According to r²SCAN+rVV10, O-deficient, Mg-doped monoclinic Hf0.5Zr0.5O2 (P21/c), 3.12% of cation sites holding Mg and 1.56% of O sites empty for charge neutrality (stress-free, one quasi-random Zr16Hf15MgO63 cell) has a mean qB(Mg) of 1.77 e, a mean qB(Hf) of 2.72 e, a mean qB(Zr) of 2.68 e and a mean qB(O) of -1.36 e.